DFT results

DFT-r2SCAN run on α-Ga2O3 (R-3c) with Si on 3.12% of the Ga sites (1.3×10²¹ cm⁻³), periodic array of neutral dopants, at the undoped r2SCAN lattice, no spin-orbit coupling (remark: the same calculation in HSE06 missed its lab check) finished: computed change in the band gap on doping (between the host-like band edges) = -0.060 eV
TASK on r2SCAN+rVV10 geometries run on 2H-WSe2 (P63/mmc) with a substitutional S_Se density of 3.2×10²⁰ cm⁻³ (1% of the Se sublattice), bulk layered material, ordered neutral dopants, lattice constants fixed at pristine r2SCAN+rVV10 values, SOC neglected (remark: the same calculation in HSE06 missed its lab check) finished: computed change in the band gap on doping (between the host-like band edges) = 0.001 eV
DFT-r2SCAN run on tellurium-doped Si3Ge (P-4m2) containing 3.8×10²⁰ cm⁻³ of substitutional Te_Ge (3.12% of that sublattice), ordered alloy, neutral dopants in a periodic supercell, undoped r2SCAN lattice parameters, without SOC (remark: the same calculation in HSE06 missed its lab check) finished: computed change in the band gap on doping (between the host-like band edges) = -0.203 eV